Crystal & Symmetry & Functional & Remark & Result & experiment \\
\hline
tetragonal Ti$_{4}$MnIr$_{3}$ & I4/mmm & DFT (r2SCAN) & - & electric field gradient V$_{zz}$ at Ti -0.49 ×10²¹ V/m²; EFG asymmetry parameter η at the Ti site 0.98; unsigned quadrupole coupling constant (QCC) of Ti 2.90 MHz; highest ν$_{NQR}$(Ti) 0.557 MHz; electric field gradient V$_{zz}$ at Mn 1.07 ×10²¹ V/m²; EFG asymmetry parameter η at the Mn site 0.00 & - \\
wittichenite (BiCu$_{3}$S$_{3}$) & - & DFT (r2SCAN) & - & G 14.3 GPa; Young's modulus 38.6 GPa; Poisson ratio 0.35; theoretical density 6.12 g/cm³; K 37.6 GPa; universal anisotropy 2.5 & density 6.19 g/cm³ (wittichenite, synthetic) \\
orthorhombic Ba$_{2}$MgBiSb & Cmc2$_{1}$ & r2SCAN+rVV10 & - & electric field gradient V$_{zz}$ at Mg -0.63 ×10²¹ V/m²; EFG asymmetry parameter η at the Mg site 0.84; unsigned quadrupole coupling constant (QCC) of Mg 3.03 MHz; highest ν$_{NQR}$(Mg) 0.823 MHz; electric field gradient V$_{zz}$ at Bi -22.8 ×10²¹ V/m²; EFG asymmetry parameter η at the Bi site 0.26 & - \\
monoclinic RbAgNdCl$_{5}$ & C2/c & hybrid DFT (HSE06) & 4f levels left out & theoretical E$_{g}$ 4.78 eV & - \\
orthorhombic Mg$_{2}$Ag$_{7}$InSb$_{2}$ & Cmmm & DFT (r2SCAN) & - & reflectance at 450 nm 56 %; reflectance at 550 nm 57 %; reflectance at 633 nm 61 %; reflectance at 650 nm 61 % & - \\
Na6(SO4)2ClF & Fm-3m & DFT (r2SCAN) & - & electric field gradient V$_{zz}$ at Na -0.166 ×10²¹ V/m²; EFG asymmetry parameter η at the Na site 0.00; unsigned quadrupole coupling constant (QCC) of Na 0.418 MHz; highest ν$_{NQR}$(Na) 0.209 MHz; electric field gradient V$_{zz}$ at S 0.00 ×10²¹ V/m²; electric field gradient V$_{zz}$ at Cl 0.00 ×10²¹ V/m² & - \\
hexagonal GdRu$_{2}$ & P6$_{3}$/mmc & DFT (r2SCAN) & - & volume-normalized absorption cross section of a small nanosphere in water (400–700 nm) 11 μm²/μm³; volume-normalized absorption cross section of a small nanosphere in water (700–1350 nm) 3.3 μm²/μm³ & - \\
cubic K$_{2}$LiVCl$_{6}$ & Fm$\bar{3}$m & hybrid DFT (HSE06) & - & theoretical E$_{g}$ 2.91 eV & - \\